First-principles data

With DLPNO-CCSD(T)/CBS//B3LYP-D4 plus ωB97M-V/SMD solvation, we obtain for the oxidation of Si(OH)F2-CH2SiH3 at its Si-C bond by HO2⁻ ion in water (cluster model of SiC or SiCO) (3 further explicit waters, etchant at 1 mol/L, multistep oxidation) (remark: this method missed its lab check; the change with temperature is unreliable; B3LYP-D4 and ωB97M-V disagree, so the saddle may be misplaced) a log10 of the Eyring rate per bond in s⁻¹ (80 °C, 1 mol/L of etchant) of -1.1. With r2SCAN-D4/SMD//B3LYP-D4, we obtain for the cleavage of the Al–O bond by aqueous F⁻ in the AlF2(H2O)-OAl(OH)2(H2O) cluster model of Al2O3 (3 further explicit waters, etchant at 1 mol/L, a path on which the metal first binds the new group) (remark: this method missed its lab check; the change with temperature is unreliable; the metal has fewer neighbors than in many solids, so may react far more easily than its film; the metal may hold too few waters; ωB97M-V's barriers on metals are below measured ones; forms with a further bridge, which can be much lower, were left out) a log10 of the Eyring rate per bond in s⁻¹ (80 °C, 1 mol/L of etchant) of 7.3. With PBE0-D3(BJ)/SMD//B3LYP-D4, we obtain for H3O⁺-assisted cleavage of the Ge–O bond by HF in water for the Ge(OGeH3)(OH)2-OGeH3 cluster model of GeO2 (3 further explicit waters, etchant at 1 mol/L, its parts already together, associative path) (remark: this method missed its lab check; the change with temperature is unreliable) a log10 of the Eyring rate per bond in s⁻¹ (80 °C, 1 mol/L of preassociated etchant) of 6.3. With r2SCAN-D4/SMD//B3LYP-D4, we obtain for the aqueous cleavage of the Sn-O bond of Sn(OH)3-OGa(OH)2(H2O) (a cluster model of an oxide of In, Ga, Zn or Sn, such as IGZO or ITO) by H2O2 (keeping its O-O bond) (3 further explicit waters, etchant at 1 mol/L, a path on which the metal first binds the new group) (remark: this method missed its lab check; the change with temperature is unreliable; the metal has fewer neighbors than in many solids, so may react far more easily than its film; the metal may hold too few waters; ωB97M-V's barriers on metals are below measured ones; forms with a further bridge, which can be much lower, were left out) a log10 of the Eyring rate per bond in s⁻¹ (80 °C, 1 mol/L of etchant) of 6.0.